We ran DFT (PBEsol) on VWAsP (Pmn2₁) and found that its V/N is 14.5 Å^3/atom.
We ran SevenNet-l3i5 (machine-learned potential) on the (100) surface of InGa2As2Sb (I-4m2) (6.3 Å film) and found that its surface energy σ is 0.47 J m-2.
When the (110) surface plane of RuCo₄Ni₃ (Pmm2) (8.1 Å film) is calculated with r2SCAN meta-GGA (remark: doubtful), the surface energy σ is 2.17 J m-2.
We ran r2SCAN meta-GGA on the (100) surface plane of IrRhGe₄ (I4₁/amd) (8.3 Å film) and found that its mean nearest-neighbour distance is 2.501 Å, its extent of the slab's atomic coordinates along the surface normal is 6.303 Å and its minimum interatomic distance is 2.479 Å.
We ran r2SCAN meta-GGA on As substituting for Si in Ge8SiC (Imm2) (1 in 5) and found that its DOS within ~0.4 eV of E_F is 0.105 states/eV per atom.
We ran DFT-LDA on an atomically thin sheet of HgTeCl (P1̄) (3 layers) and found that its CBM depth below vacuum is 4.83 eV.
When SbAsP₆ (R3) is calculated with MGGAC, the harmonic average of the effective mass of holes over crystal directions is 1.536 m₀.
When the (110) surface of VMo (Fd-3m) (4.3 Å film) is calculated with HSE06 hybrid DFT, the DOS within ~0.2 eV of E_F is 0.991 states/eV per atom.
When the (110) surface plane of RbAg₃Te₂ (C2/m) (4.3 Å film) is calculated with HISS+SOC, the E_vac − E_VBM is 4.99 eV.
When a Ti_{Mo}× center (site 2 of 2) in TiMo₂NbSe₈ (Pmm2) (24-atom cell) is calculated with rVV10, the DOS within ~0.4 eV of E_F is 0.654 states/eV per atom.
We ran r2SCAN meta-GGA on the (11-20) surface of InGa4PAs4 (R3m) (4.0 Å film) and found that its E_vac − E_VBM is 5.53 eV.
We ran r²SCAN+D3(BJ) on a Zr_{Sn}× center (site 3 of 4) in ZrSn₄S₄Se₆ (P3m1) (45-atom cell) and found that its average outward displacement of the defect's nearest neighbors is 0.009 Å and its max. displacement of host atoms is 0.090 Å.
We ran vdW-DF3-opt1 on bcc vanadium metal and found that its DOS within ~0.4 eV of E_F is 1.671 states/eV per atom.
When Pt₂AgZn₂ (P4/mbm) is calculated with r²SCAN+SOC, the ΔE_f is -0.39 eV/atom.
When a Zn_{Li} center in lithium rubidium molybdate (Cc) (1 in 4) is calculated with HSE06 hybrid DFT, the substitutional energy is 3.15 eV.
We ran HISS on the (010) surface plane of Sr₂SbSnP (P2₁/m) (17.6 Å film) and found that its calculated energy band gap is 0.80 eV.